Calculated properties

Experimentally, Mg3Sb2 (P-3m1) has a formation enthalpy of -68 kcal/mol. We ran r²SCAN+rVV10 on magnesium antimonide in R-3c, No. 167 and found that its formation enthalpy is -0.44 eV per atom.
We ran phonons at Γ and the response to a field (r²SCAN+rVV10) on Cu2HgSiTe4 in Pmn21 (temperature: 600, bands: hse06, carriers: holes, doping: 19) and found that its AMSET input static dielectric constant ε0 is 15.1 and its effective phonon energy for polar optical scattering is 11 meV.
We ran Boltzmann equation in r²SCAN+U on Ca2CuNi2V3O12 in C2/c, No. 15 and found that its fraction of the lattice thermal conductivity from wave-like tunneling at 300 K in r2SCAN with a Hubbard U correction is 38 % and its mean fractional phonon linewidth ⟨Γ/ω⟩ at T = 300 K from r²SCAN+U is 2.9 %.
We ran revTPSS on pyrochlore Y2Rh2O7 and found that its ρ is 6.32 g/cm3 and its DOS(EF) is 0.31 per eV per atom.
When YTiRuO6 in P1, No. 1 is calculated with r2SCAN meta-GGA, the ρ is 4.90 g/cm3, the energy relative to competing phases is 28 meV/atom and the cohesive energy of the solid is 6.19 eV per atom.
We ran r2SCAN meta-GGA on NaSr3Bi3WO12 in P1, No. 1 and found that its ρ is 7.07 g/cm3, its energy relative to competing phases is 45 meV/atom and its cohesive energy of the solid is 4.89 eV per atom.
When the (100) face of CdSnP8 in P-1, No. 2 is calculated with r2SCAN meta-GGA, the E_surf is 0.21 J/m².
We ran r2SCAN meta-GGA on PtVB5P6O26 in P2 and found that its ρ is 3.29 g/cm3, its energy relative to competing phases is 51 meV/atom and its cohesive energy of the solid is 5.79 eV per atom.
We ran r2SCAN meta-GGA on MgSc4Ti11N17 in P1, No. 1 (wavelength: 633, thickness: 10) and found that its plasma energy (minimum over polarisation directions) is 1.88 eV, its ratio of the second-largest to the largest principal plasma energy is 0.90, its reflectance at 633 nm is 21 %, its LSPR quality factor −ε′/ε″ (λ = 633 nm) is 0.00, its CIE 1976 lightness (L*) is 54 and its CIELAB a* is 0.00.
When Al2TeSe4 in I4/m is calculated with r²SCAN+rVV10, the bulk elastic modulus is 27 GPa.
We ran r2SCAN meta-GGA on CrFe3Si2 in P-3m1, No. 164 and found that its formation enthalpy is -0.16 eV per atom.
When copper(I) vanadate in C2, No. 5 is calculated with r²SCAN+U, the formation enthalpy is -1.34 eV per atom.
When BaNi3O6 in C2/m is calculated with r2SCAN meta-GGA, the ρ is 5.23 g/cm3, the energy relative to competing phases is 11 meV/atom and the cohesive energy of the solid is 4.81 eV per atom.
When K3BaMn6Ga2As8 in P-3m1, No. 164 is calculated with r2SCAN meta-GGA, the formation enthalpy is -0.66 eV per atom.
We ran the bands' velocities (r²SCAN, with PBEsol's spin-orbit correction) on Ir4Zn3Al in Im-3m (spin-orbit: if heavy) and found that its plasma energy ħω_p calculated with r2SCAN, including any SOC shift is 6.45 eV.
We ran r2SCAN meta-GGA on ordered PtSe0.25S0.75 in P-4m2, No. 115 and found that its bulk elastic modulus is 137 GPa.